compound  system  theory  remark  log10[uptake rate on Mo(110) / uptake rate on SiO2] at 250 °C  log10[uptake rate on Mo(110) / uptake rate on SiO2] at 400 °C  log10[uptake rate on Mo(110) / uptake rate on SiO2] at 550 °C
bare molybdenum(110) versus amorphous SiO2, OH coverage 4.1 nm⁻²  initial uptake of TaCl5 after the inhibitor aniline (100 Pa; a layer with a one-molecule gap in each cell wherever it stays), precursor pressure of 10 Pa  transition-state theory on r2SCAN+rVV10 (no better than guessing on published processes)  this method missed its lab check on sticking probabilities; first steps on ideal surfaces, not a film's selectivity; one patch of a glass that a learned potential made; the slab has a lower form; this approach missed its lab check on selectivity; uptake on Mo(110) may be too high  0.0  0.2  0.4